First-principles data

According to ωB97M-V/SMD//B3LYP-D4, aqueous Ge-Sn scission with HF as the etching species (GeF3-SnH3 cluster for GeSn) (explicit solvation by 3 further H2O, 1 mol dm⁻³ etchant, by an associative mechanism) (remark: this method missed its lab check; the change with temperature is unreliable) has a Gibbs energy barrier at 80 °C (largest rise from the reactants or any minimum reached first) of 198.7 kJ/mol and a log10 of the Eyring rate per bond in s⁻¹ (80 °C, 1 mol/L of etchant) of -16.5.
According to HSE06+rVV10 on r2SCAN+rVV10 geometries, Sc adatom on a free-standing 1H-MoSe2 monolayer containing a single top-layer Se vacancy (remark: the same calculation in r2SCAN+rVV10 missed its lab check) has a binding energy (at its deepest site, against the free atom, positive if bound) of 5.26 eV, an energy relative to the free atom (at the transition state for passing through) of -1.62 eV, an energy relative to an adatom on the pristine sheet (at its deepest site) of -3.66 eV and an energy relative to an adatom on the pristine sheet (at the transition state for passing through) of -0.02 eV.